trigonal BrPoSb in P3m1, ultrathin sheet, 4L by DFT (LDA) (remark: doubtful) → work function 6.70 eV
tetragonal Co5FeGa4 (110) in P4/mmm, t_film = 4.0 Å by DFT-r2SCAN (remark: doubtful) → work function 4.67 eV